DFT results

With r²SCAN+rVV10, we obtain for CuPd(110) on Pd2Si(11−21) (Fe2P structure) a reversible work per unit area to separate the interface into two free surfaces of 3.38 J/m2, an effective work of adhesion min(W_sep, 2γ_metal) of 3.38 J/m2, a wetting angle θ of 43 ° and an interlayer distance at the interface of 1.64 Å.
With r²SCAN+rVV10, we obtain for a Rb2S (111)/YOF (0001) junction a work per unit area to separate the interface into two free surfaces of 0.21 J/m2, a minimum interfacial distance of 2.73 Å and an interface dipole of -0.53 eV.
With r²SCAN+rVV10, we obtain for an Au (111) coating on B-terminated Ta2B (001) a reversible work per unit area to separate the interface into two free surfaces of 2.98 J/m2, an effective work of adhesion min(W_sep, 2γ_metal) of 2.45 J/m2, a wetting angle θ of 0 ° and an interlayer distance at the interface of 1.75 Å.
With r²SCAN+rVV10, we obtain for a Nb (110)/Sc2S3 (001) junction (remark: this method failed a lab check: work of separation) a work per unit area to separate the interface into two free surfaces of 2.01 J/m2.
With r²SCAN+rVV10, we obtain for F-43m AlSb(110) on P-4m2 CdZnTe2(112) [zincblende (110)] a reversible work per unit area to separate the interface into two free surfaces of 1.13 J/m2, a minimum distance across the interface of 2.62 Å and an interface dipole of 0.10 eV.
Calculations on I-42m Zr3GeO8(101) on F-43m ScPdSb(110) with r²SCAN+rVV10 yield a work per unit area to separate the interface into two free surfaces of 1.52 J/m2 and a minimum interfacial distance of 2.04 Å.
Calculations on an Y2BiO2 (103)/KYS2 (10-14) junction with r²SCAN+rVV10 (remark: this method failed a lab check: work of separation) yield a work per unit area to separate the interface into two free surfaces of 1.16 J/m2.
Calculations on a Ni (100)/CsH (100) junction with r²SCAN+rVV10 (remark: this method failed a lab check: work of separation) yield a work per unit area to separate the interface into two free surfaces of 1.29 J/m2.
Calculations on a Cu (001) coating on Nb2O5 (110) with r²SCAN+rVV10 (remark: this method failed a lab check: a work of adhesion's change between two substrates) yield a reversible work per unit area to separate the interface into two free surfaces of 1.09 J/m2, an effective work of adhesion min(W_sep, 2γ_metal) of 1.09 J/m2 and a wetting angle θ of 118 °.
With r²SCAN+rVV10, we obtain for a monoclinic ZrO2 (110)/HfSiO4 (110) junction a work per unit area to separate the interface into two free surfaces of 1.27 J/m2, a minimum interfacial distance of 1.98 Å and an interface dipole of -1.61 eV.
Calculations on a rhombohedral MoS2 (0001)/SiO2 (101) (P41212) junction with r²SCAN+rVV10 yield a work per unit area to separate the interface into two free surfaces of 0.42 J/m2, a minimum interfacial distance of 1.61 Å and an interface dipole of -1.88 eV.
With r²SCAN+rVV10, we obtain for a Re (10-10)/AlSb (110) junction (remark: this method failed a lab check: work of separation) a work per unit area to separate the interface into two free surfaces of 2.31 J/m2.
With r²SCAN+rVV10, we obtain for a Ti (10-10)/SnO2 (101) junction (remark: this method failed a lab check: work of separation) a work per unit area to separate the interface into two free surfaces of 6.44 J/m2.
With r²SCAN+rVV10, we obtain for a NbGa3 (001)/Cu2ZnGeS4 (001) junction (remark: this method failed a lab check: work of separation) a work per unit area to separate the interface into two free surfaces of 1.70 J/m2.
Calculations on Ia-3 Gd2O3(110) on Fm-3m PbSe(110) with r²SCAN+rVV10 yield a work per unit area to separate the interface into two free surfaces of 0.80 J/m2, a minimum interfacial distance of 2.25 Å and an interface dipole of -1.27 eV.
Calculations on a trigonal Si3N4 (10-10)/Na2S (110) junction with r²SCAN+rVV10 yield a work per unit area to separate the interface into two free surfaces of 1.58 J/m2, a minimum interfacial distance of 2.04 Å and an interface dipole of 0.67 eV.